| compound | case | method | remark | result |
|---|---|---|---|---|
| the reaction AlHI* → AlH* + I* on Al/Ir-terminated IrAl(110) | - | r2SCAN+rVV10//rev-vdW-DF2 | the same calculation in rev-vdW-DF2 missed its lab check; a bond is so stretched that an adsorbate may be little more than its pieces | activation energy from the adsorbed reactant 0.78 eV |
| adsorbate-free Ir(111) | C atom (in C2H5; bonded to 2 H and C, and to Ir of the surface; one of 2 alike) of reacted GaEt3 (split into C2H5Ga (on Ir) and 2 × C2H5 (on Ir)), 0.98 nm⁻² coverage | PBEsol ΔSCF on r2SCAN+rVV10 geometries | not checked against measurements; other products may be lower | core-level C 1s binding-energy shift (relative to C bonded to 2 H, C and Ga in gaseous GaEt3, after adding the adsorbate-free surface's work function) -0.85 eV |